Calculated properties

single Bi adatom at a triangular-microfacet step edge (B step) on the (111) face of Rh
functional: DFT (PBEsol)
remark: the same calculation in r2SCAN+rVV10 missed its lab check on metal adatoms
adsorption energy at the step's foot, from the free atom (negative if bound): -5.356 eV

lone Zn adatom at a square-microfaceted A step on Co(0001)
functional: RPBE
remark: the same calculation in r2SCAN+rVV10 missed its lab check on metal adatoms
adsorption energy at the step's foot, from the free atom (negative if bound): -1.340 eV

lone Rh adatom at a square-microfaceted A step on Hf(0001)
functional: r2SCAN+rVV10
remark: this method missed its lab check on metal adatoms; the program warned about an electronic state; the slab's magnetism may be an artefact
adsorption energy at the step's foot, from the free atom (negative if bound): -7.606 eV

lone Cu adatom at a square-microfaceted A step on Au(111)
functional: r2SCAN+rVV10
remark: this method missed its lab check on metal adatoms
adsorption energy at the step's foot, from the free atom (negative if bound): -3.798 eV

single Pt adatom at a triangular-microfacet step edge (B step) on the (111) face of Al
functional: DFT (PBEsol)
remark: the same calculation in r2SCAN+rVV10 missed its lab check on metal adatoms; the adatom is metastable, as it's lower once it enters or rearranges the surface
adsorption energy at the step's foot, from the free atom (negative if bound): -7.925 eV

Mg adatom at a close-packed V(110) step
functional: r2SCAN+rVV10
remark: this method missed its lab check on metal adatoms
adsorption energy at the step's foot, from the free atom (negative if bound): -2.484 eV

lone Co adatom at a square-microfaceted A step on Ag(111)
functional: RPBE
remark: the same calculation in r2SCAN+rVV10 missed its lab check on metal adatoms
adsorption energy at the step's foot, from the free atom (negative if bound): -2.445 eV

single Au adatom at a triangular-microfacet step edge (B step) on the (0001) face of Mg
functional: r2SCAN+rVV10
remark: this method missed its lab check on metal adatoms; the adatom is metastable, as it's lower once it enters or rearranges the surface
adsorption energy at the step's foot, from the free atom (negative if bound): -4.477 eV